Simulation summary

| crystal | symmetry | case | theory | remark | surface energy [J/m²] |
|---|---|---|---|---|---|
| K<sub>2</sub>Zn<sub>3</sub>O<sub>4</sub> | C2/c, monoclinic | (2 2 1) surface plane | r2SCAN meta-GGA | - | 0.6 |
| LaMg<sub>3</sub>Mn<sub>2</sub>O<sub>8</sub> | Amm2, orthorhombic | (0 1 0) surface plane | r2SCAN meta-GGA | - | 0.2 |
| Y<sub>2</sub>Pt<sub>3</sub>In<sub>5</sub> | Cmc2<sub>1</sub>, orthorhombic | (0 2 1) surface plane | r2SCAN meta-GGA | - | 1.1 |
| Nd<sub>8</sub>YCr<sub>7</sub>O<sub>24</sub> | P-1, triclinic | (1 -1 0) surface plane | r2SCAN+U | - | 1.6 |
| ordered Mg<sub>1.5</sub>Zn<sub>1.5</sub>Ga<sub>4</sub> | Immm, orthorhombic | (0 1 1) surface plane | r2SCAN meta-GGA | - | 0.7 |
| Fe3Ir4 | I4/mmm | (103) surface | r2SCAN meta-GGA | perhaps lowered by a distortion | 2.5 |
| Hf<sub>11</sub>N<sub>12</sub> | P-1, triclinic | (2 1 -1) surface plane | r2SCAN meta-GGA | - | 1.7 |
| MgV<sub>5</sub>O<sub>10</sub> | P1, triclinic | (2 2 1) surface plane | r2SCAN+U+rVV10 | may be polar | 1.1 |
| tau-MnAl | P4/mmm | (110) surface | r2SCAN meta-GGA | - | 1.8 |
| Sc<sub>4</sub>TaN<sub>5</sub> | C2/m, monoclinic | (1 0 1) surface plane | r2SCAN+rVV10 | - | 1.8 |
| YNiPb | P63mc | (0001) surface, no spin | r2SCAN meta-GGA | - | 1.2 |
| Pd4ZnSi | Pnma | (111) surface | RPBE | - | 1.1 |